Formula	Case	Functional	Remark	C_Q(⁷¹Ga) [MHz]
amorphous InGaZnO4 of low density (5.24 g/cm³)	Ga atom (bonded to 4 O at 1.82 to 1.87 Å) (the lower in coupling of 2 such), defect-free, quenched sample 8	r2SCAN with semicore states	such values missed their lab check; a learned potential made the glass	-15.1